Calculated properties

## intermetallic Ag₇Au₂ [P-62m]
r²SCAN results
CIE 1976 lightness: 97
CIELAB red-green coordinate a*: -5
CIELAB b*: 14
C*: 14

## V5GaC2 [Immm]
r²SCAN results
EFG V_zz (Ga): 7.63 ×10²¹ V/m²
Ga quadrupolar asymmetry parameter η_Q: 0.01
Ga quadrupolar coupling constant C_Q (absolute value): 31.6 MHz
highest-frequency Ga NQR line: 15.8 MHz
EFG V_zz (C): -0.07 ×10²¹ V/m²
C quadrupolar asymmetry parameter η_Q: 0.50

## Ni₆GeTe₂ [I4mm]
r²SCAN results
bulk elastic modulus: 123 GPa

## lithium scandium protactinium selenide (LiScPaSe₄) [Imma]
r2SCAN+rVV10 results
E above hull: 51 meV atom⁻¹
cohesive energy: 5.06 eV per atom
calculated density: 5.35 g/cc
heat of formation with spin-orbit effects included: -1.699 eV per atom

## RbNiNp2S4 [Cmcm]
r²SCAN results
minimum nickel–sulfur bond distance d_min: 2.28 Å
minimum neptunium–sulfur bond distance d_min: 2.70 Å
minimum rubidium–sulfur bond distance d_min: 3.29 Å

## AgAu2In2 [Pmmn]
r²SCAN results
N(E_F): 0.30 per eV per atom

## V₃AsN [Cmcm]
r²SCAN results
bulk elastic modulus: 159 GPa

## intermetallic YNiGa₂Al₂ [Cmcm]
r²SCAN results
⟨q_Bader⟩(Y): 1.58 e
⟨q_Bader⟩(Ni): -3.10 e
⟨q_Bader⟩(Ga): -0.50 e
⟨q_Bader⟩(Al): 1.27 e

## C₁₀H₉BrN₄S [P-1]
r2SCAN+rVV10 results
m*_DOS (electrons): 5.7 m_0
effective DOS N_c (T = 300 K): 3.4e+20 per cm³
energy separation to the next conduction band: 0.00 eV
m_h*: 8.0 m_0
density-of-states mass m_d* for holes: 9.2 m_0
effective density of states for holes at T = 300 K: 7e+20 per cm³

## Ta3SnC2 [P63/mmc]
r²SCAN results
imaginary part of the interband dielectric function at 0.5 eV: 83
imaginary part of the interband dielectric function at 0.75 eV: 50
imaginary part of the interband dielectric function at 1 eV: 57
imaginary part of the interband dielectric function at 1.25 eV: 45
imaginary part of the interband dielectric function at 1.5 eV: 31
imaginary part of the interband dielectric function at 2 eV: 23

## HfTiCo₂Ir₂Al₂ [P-4m2]
r²SCAN results
formation energy from the elements: -0.88 eV per atom

## rubidium manganese cobalt arsenide (RbMnCoAs₂) [I-4m2]
r²SCAN results
formation energy from the elements: -0.47 eV per atom